First-principles data

Compound; Theory; Stacking-fault energy slope [mJ/m² per at.%]; Solute-free stacking fault energy [mJ/m²]; ΔV per solute atom [Å3]
Ti-doped Cu; r²SCAN; 0.781; 51.1; 5.16
Br-doped Cu; r²SCAN; -8.72; 51.1; 11.8
Ge in Cu; r²SCAN; -5.45; 51.1; 3.68